Task: estimate the rev-vdW-DF2 result for BN(ads) on CoAl(110) with Al/Co termination (remark: this method missed its lab check).
Answer: formation energy (gas-phase references: BH3, NH3, H2) -1.10 eV

Q: What does HISS give for interstitial H near the interface of SiO2 on Si0.75Ge0.25(001) strained to Si (5.4 Å into the amorphous SiO2 from interface 1, bonded to 1 O at charge +1, bonded to 1 Si at charge -1, Fermi level at the VBM of Si0.75Ge0.25, against H2 molecules) (remark: one site in one model; its depth differs with its charge; not checked against measurements)?
A: The defect formation energy E_f for q = -1 is 2.81 eV.

Task: estimate the rev-vdW-DF2 result for CHNH adsorbed on Si-terminated NbSi2(10-12) (remark: this method missed its lab check).
Answer: formation energy (gas-phase references: CH4, NH3, H2) 0.87 eV

Q: What does RPBE//rev-vdW-DF2 give for CH3CH(CH2)CH3* on Al-terminated RuAl(100) (remark: the same calculation in rev-vdW-DF2 missed its lab check)?
A: The formation energy relative to CH4(g) and H2(g) is 2.91 eV.

Q: What does optB88-vdW//rev-vdW-DF2 give for a single Rh adatom on Rh(111) with O preadsorbed at 11.9 × 10¹⁴ atoms/cm² (lateral cell area: 1.01 nm²) (remark: the same calculation in rev-vdW-DF2 missed its lab check on clean surfaces)?
A: The formation energy relative to the Rh bulk phase is 1.16 eV and the weakening of adsorption relative to the clean surface (positive if weaker) is -0.31 eV.

Q: What does RPBE//rev-vdW-DF2 give for MoCl on β-Mo2N(001) with both Mo and N atoms in the terminating layer (remark: the same calculation in rev-vdW-DF2 missed its lab check)?
A: The formation energy relative to Mo(s), HCl(g) and H2(g) is -0.08 eV.

Q: What does RPBE//rev-vdW-DF2 give for cyclo[CH2CHCHCHCHCH] adsorbed on Ni(111) (remark: the same calculation in rev-vdW-DF2 missed its lab check)?
A: The formation energy relative to CH4(g) and H2(g) is 7.17 eV.

Task: estimate the optB88-vdW//rev-vdW-DF2 result for cyclo[C(CHCH3)CHCHCHCHCH]* on Mo(110) (remark: the same calculation in rev-vdW-DF2 missed its lab check).
Answer: formation energy relative to CH4(g) and H2(g) 5.03 eV

Task: estimate the optB88-vdW//rev-vdW-DF2 result for AlClF(ads) on RhAl(110) with Al/Rh termination (remark: the same calculation in rev-vdW-DF2 missed its lab check).
Answer: formation energy referenced to solid Al and gas-phase HCl, HF and H2 -4.39 eV

Q: What does r2SCAN+rVV10//rev-vdW-DF2 give for SiBrI2 adsorbed on Si-terminated t-MoSi2(112) (remark: the same calculation in rev-vdW-DF2 missed its lab check)?
A: The reaction energy of formation from gaseous HBr, SiH4, HI and H2 is -3.72 eV.

Q: What does HSE06 (relaxed in HSE06) give for an interstitial O2 molecule in amorphous In-Ga-Zn oxide (In:Ga:Zn = 3:2:1) (void-adjacent site, q = 0 geometry: triplet O2, d(O–Zn) = 2.36 Å, no metal bond on the second O, E_F = E_CBM, referenced to gas-phase O2) (remark: a learned potential made the glass; not checked against measurements, and a related check on crystals missed; without dispersion; one site in one model)?
A: The E^f (q = 0) is 1.29 eV, the E^f (q = -1) is 0.68 eV and the E^f (q = -2) is 0.11 eV.

Q: What does optB88-vdW//rev-vdW-DF2 give for adsorbed CHNH2 on ε-TaN(10-11) (N termination) (remark: the same calculation in rev-vdW-DF2 missed its lab check)?
A: The formation energy (gas-phase references: CH4, NH3, H2) is -0.24 eV.

Q: What does DD-PBE0 give for N on O's site in amorphous In-Zn oxide (In:Zn = 2:1) (at an O site originally bonded to In at 2.09 Å, In at 2.22 Å, In at 2.25 Å, Zn at 2.47 Å, Fermi level at the conduction band minimum, against ½N2 and ½O2) (remark: a learned potential made the glass; not checked against measurements, and a related check on crystals missed; one site in one model; includes a lasting rearrangement of the glass)?
A: The E^f (q = -1) is 3.48 eV.

Task: estimate the HISS result for N on O's site in amorphous In-Zn oxide (In:Zn = 1:2) (at an O site originally bonded to In at 2.11 Å, In at 2.13 Å, In at 2.26 Å, In at 2.32 Å, Fermi level at the conduction band minimum, against ½N2 and ½O2) (remark: a learned potential made the glass; not checked against measurements, and a related check on crystals missed; one site in one model; includes a lasting rearrangement of the glass).
Answer: E^f (q = +1) 5.58 eV

Q: What does HISS give for interstitial O in amorphous InGaZnO4 (at a site where it rests at charge 0 as a peroxide ion, with O bonded to Ga at 1.86 Å, and O bonded to Zn at 2.01 Å, In at 2.15 Å, Fermi level at the conduction band minimum, against ½O2) (remark: a learned potential made the glass; not checked against measurements, and a related check on crystals missed; a single hole may be bound too weakly; one site in one model)?
A: The E^f (q = -1) is -0.19 eV.

Q: What does RPBE//rev-vdW-DF2 give for Ti(N(CH3)2) adsorbed on Si-terminated TiSi(210) (axes b < c < a) (remark: the same calculation in rev-vdW-DF2 missed its lab check)?
A: The formation energy referenced to solid Ti and gas-phase CH4, NH3 and H2 is 2.35 eV.

Q: What does rev-vdW-DF2 give for IrF adsorbed on Ir(111) precovered with 16.5 Si per nm² (1.03 nm² cell) (remark: this method missed its lab check on clean surfaces; the surface itself rearranges; the layer rearranges into a lower form than its reference; the layer is metastable)?
A: The formation energy relative to Ir(s), HF(g) and H2(g) is -0.93 eV and the weakening of adsorption relative to the clean surface (positive if weaker) is -1.63 eV.

Task: estimate the HSE result for substitutional N on the O site in amorphous In-Zn-O (In:Zn = 1:1) (original O coordination: 2 Zn at 1.95 and 2.08 Å, 2 In at 2.07 and 2.14 Å, electron chemical potential at the CBM, referred to half a molecule each of N2 and O2) (remark: a learned potential made the glass; not checked against measurements, and a related check on crystals missed; one site in one model).
Answer: E^f (q = +1) 5.89 eV and E^f (q = -1) 4.01 eV

Q: What does RPBE//rev-vdW-DF2 give for the Co(CH2CHCH)(CO)3 adsorbate on Co(0001) (remark: the same calculation in rev-vdW-DF2 missed its lab check)?
A: The formation energy referenced to solid Co and gas-phase CH4, H2O and H2 is 9.62 eV.

Q: What does HISS give for substitutional N on the O site in amorphous In-Ga-O (In:Ga = 1:2) (O site originally coordinated by two Ga (1.84, 1.88 Å) and one In (2.17 Å), Fermi level at the CBM, referenced to ½N2 and ½O2) (remark: a learned potential made the glass; not checked against measurements, and a related check on crystals missed; one site in one model)?
A: The E^f (q = -1) is 3.64 eV.

Task: estimate the optB88-vdW//rev-vdW-DF2 result for SiI3 adsorbed on Cu(111) (remark: the same calculation in rev-vdW-DF2 missed its lab check; some starts fell apart, so it may be short-lived).
Answer: formation energy (gas-phase references: HI, SiH4, H2) -3.78 eV

Task: estimate the RPBE//rev-vdW-DF2 result for Ti(N(CH3)2)2(C2H5)Cl adsorbed on Al-terminated γ-TiAl(110) (remark: the same calculation in rev-vdW-DF2 missed its lab check).
Answer: ΔE_f (vs. Ti(s), CH4(g), NH3(g), HCl(g), H2(g)) 3.93 eV

Task: estimate the RPBE//rev-vdW-DF2 result for cyclo[CH(SiI2)CHCHCHCH] adsorbed on Si-terminated MnP-type RhSi(011) (axes b < a < c) (remark: the same calculation in rev-vdW-DF2 missed its lab check).
Answer: reaction energy of formation from gaseous HI, SiH4, CH4 and H2 4.21 eV

Q: What does HSE give for the self-trapped-hole peroxide state (q = +2) in a-In-Ga-Zn-O with In:Ga:Zn = 1:3:2 (averaged over sites at the valence band maximum, Fermi level at the CBM, relative to the defect-free film) (remark: a learned potential made the glass; not checked against measurements, and a related check on crystals missed)?
A: The E^f (q = +2) is 4.25 eV.

Task: estimate the RPBE//rev-vdW-DF2 result for ring-closed CH2CH2CHCHCH adsorbed on the silicon-terminated (110) face of Mo3Si (remark: the same calculation in rev-vdW-DF2 missed its lab check).
Answer: formation energy relative to CH4(g) and H2(g) 5.87 eV

Q: What does r²SCAN give for N_O in amorphous In-Ga-Zn-O (In:Ga:Zn = 5:1:3) (O site with Ga–O = 1.85 Å and Zn–O = 1.94, 1.95 Å before defect formation, E_F = E_CBM, chemical potentials from ½N2 and ½O2) (remark: a learned potential made the glass; not checked against measurements, and a related check on crystals missed; a single hole may be bound too weakly; one site in one model)?
A: The E^f (q = 0) is 4.24 eV.

Q: What does HISS give for a doubly H-occupied O vacancy in amorphous Ga2O3 (site-averaged, Fermi level at the conduction band minimum (n-type limit), ½O2 and ½H2 references) (remark: a learned potential made the glass; not checked against measurements)?
A: The E^f (q = +2) is 5.98 eV and the E^f (q = 0) is 4.72 eV.

Q: What does r2SCAN+rVV10//rev-vdW-DF2 give for RuO(EtCp) adsorbed on Ru(0001) (remark: the same calculation in rev-vdW-DF2 missed its lab check)?
A: The formation energy referenced to solid Ru and gas-phase CH4, H2O and H2 is 6.50 eV.

Q: What does HSE06 (relaxed in HSE06) give for the interstitial N2 molecule in In2O3 (amorphous) (at the edge of a void, where it stays intact as N2 at net charge 0, neither N attached to a metal, electron chemical potential at the CBM, N2 gas reservoir) (remark: a learned potential made the glass; not checked against measurements; without dispersion; one site in one model)?
A: The E^f (q = 0) is 1.12 eV.

Q: What does r²SCAN give for an O vacancy near the Al2O3/cation-terminated In0.5Ga0.5As(001) interface (4.5 Å into the amorphous Al2O3 from interface 2, the lower cation-terminated (001) face of In0.5Ga0.5As against Al2O3, at a site bonded to 3 Al, Fermi level at the VBM of In0.5Ga0.5As, against O2 molecules) (remark: one site in one model; a lower structure may be missing; not checked against measurements)?
A: The defect formation energy E_f for q = +2 is 3.43 eV.

Task: estimate the HSE result for O-site vacancy in amorphous quaternary In–Ga–Zn–O, In:Ga:Zn = 2:1:2 (mean over 5 sites with 2 In + 1 Ga + 1 Zn around the O site, Fermi level at the conduction band minimum, against ½O2) (remark: a learned potential made the glass; not checked against measurements).
Answer: E^f (q = +2) 3.10 eV

Q: What does r2SCAN+rVV10//rev-vdW-DF2 give for CH2CHCH2 adsorbed on Al/Ir-terminated IrAl(110) (remark: the same calculation in rev-vdW-DF2 missed its lab check)?
A: The formation energy relative to CH4(g) and H2(g) is 2.10 eV.